With PBEsol, we obtain for AuCo₄Ta (space group F4̄3m) (collinear AFM, moments changing sign from one (001) plane to the next) a calculated energy band gap of 0.00 eV.
Calculations on C₁₂H₁₁Cl₃CoN₆ (space group P1̄) (P = 0.5 GPa) with RS-DDH yield a calculated energy band gap of 4.94 eV.